Computed values

Calculations on Cu_2 cluster on α-cristobalite SiO2(101) with 4.9 single silanols per nm² (most stable flat-lying geometry) with r²SCAN+rVV10 (remark: may include a change of the surface itself) yield a r_min(Cu-Cu) within the cluster of 2.20 Å, a shortest distance to a surface O atom of 1.94 Å, a sum of the Bader charges of the cluster atoms of 0.13 e, a net spin magnetization of the cluster by Hirshfeld partitioning of 0.0 μB and a cluster–support adhesion energy, E_adh (gas-phase cluster fixed in the adsorbed geometry as reference, positive for binding) of 1.37 eV. Calculations on Cu_2/H:Si(100)-(2×1), each dimer atom singly H-capped (energetically best mounded or standing shape) with r²SCAN+rVV10 (remark: an atom lies within the surface) yield a r_min(Cu-Cu) within the cluster of 2.29 Å, a shortest distance to a surface H atom of 1.78 Å, a sum of the Bader charges of the cluster atoms of -0.18 e, a net spin magnetization of the cluster by Hirshfeld partitioning of 0.0 μB and a cluster–support adhesion energy, E_adh (gas-phase cluster fixed in the adsorbed geometry as reference, positive for binding) of 2.62 eV. Calculations on copper cluster containing 3 atoms, supported on iridium(111) (energetically best mounded or standing shape) with r²SCAN+rVV10 yield a r_min(Cu-Cu) within the cluster of 2.31 Å, a shortest distance to a surface Ir atom of 2.51 Å, a sum of the Bader charges of the cluster atoms of 0.43 e, a net spin magnetization of the cluster by Hirshfeld partitioning of 0.0 μB and a cluster–support adhesion energy, E_adh (gas-phase cluster fixed in the adsorbed geometry as reference, positive for binding) of 6.10 eV.